{"formula": "RbCu2ICl2", "sg": "P21/m", "xc": "r²SCAN+rVV10", "principal EFG component V_zz at the Rb site [×10²¹ V/m²]": 1.69, "asymmetry parameter of the electric field gradient at Rb": 0.02, "unsigned quadrupole coupling constant (QCC) of Rb [MHz]": 5.44, "highest nuclear quadrupole resonance frequency of rubidium [MHz]": 2.72, "principal EFG component V_zz at the Cu site [×10²¹ V/m²]": 2.65, "asymmetry parameter of the electric field gradient at Cu": 0.55}
{"formula": "Li₂Cu(AsO₄)(CO₃)", "sg": "#11", "xc": "r2SCAN meta-GGA", "average volume per atom [Å³/atom]": 11.3}
{"formula": "Ni₁₂SnSb₃", "sg": "#123", "xc": "r2SCAN meta-GGA", "L* (CIELAB colour)": 81, "a* value": 1, "b* value": 12, "C*_ab": 12}
{"formula": "InSiAs", "sg": "#44", "xc": "r²SCAN+rVV10", "energy above the convex hull [meV/atom]": 93, "energy of cohesion [eV per atom]": 3.66, "ρ_calc [g/cm³]": 4.80}
{"formula": "RbPbVCl₆", "sg": "#149", "xc": "r²SCAN+U+rVV10", "energy above the convex hull [meV/atom]": 66, "ρ_calc [g/cm³]": 3.27, "E_form (SOC) [eV per atom]": -1.563}
{"formula": "Mg₄Ga₂Bi", "sg": "#119", "xc": "r2SCAN meta-GGA", "ħω_p [eV]": 3.59, "rms Fermi velocity ⟨v_F²⟩^(1/2) [×10⁵ m/s]": 7.05, "product of resistivity and mean free path [×10⁻¹⁶ Ω m²]": 29.9, "ħω_p,min [eV]": 3.31, "plasma frequency along the direction where it is highest [eV]": 4.10, "ρλ product along the best axis [×10⁻¹⁶ Ω m²]": 23.7}
{"formula": "Na₄U₃S₈", "sg": "#166", "xc": "r²SCAN+rVV10", "magnetization [T]": 0.18}
{"formula": "ScPt4ZnGa2", "sg": "P4/mmm", "xc": "r2SCAN meta-GGA", "mean net atomic charge of Sc from Bader analysis [e]": 1.65, "mean net atomic charge of Pt from Bader analysis [e]": -0.94, "mean net atomic charge of Zn from Bader analysis [e]": 0.68, "mean net atomic charge of Ga from Bader analysis [e]": 0.71}
{"formula": "SrRhCuIn", "sg": "#160", "xc": "r2SCAN meta-GGA", "Bader volume averaged over Sr sites [Å^3]": 21.5, "Bader volume averaged over Rh sites [Å^3]": 27.3, "Bader volume averaged over Cu sites [Å^3]": 19.9, "Bader volume averaged over In sites [Å^3]": 25.2}
{"formula": "YCd₂SbO₆", "sg": "#146", "xc": "HSE06 hybrid DFT", "calculated E_g [eV]": 3.51}
{"formula": "TiSe", "sg": "P21/m", "xc": "r²SCAN+rVV10", "reflectance dip wavelength [nm]": 470, "reflectivity at the bottom of the spectral dip [%]": 29}
{"formula": "Ag₄TiTe₄", "sg": "#121", "xc": "r²SCAN+rVV10", "shear modulus of elasticity [GPa]": 12.3, "elastic modulus (E) [GPa]": 33.9, "Poisson's ratio": 0.37, "ρ_calc [g/cm³]": 6.35, "hydrostatic bulk modulus [GPa]": 45.2, "A^U": 0.34}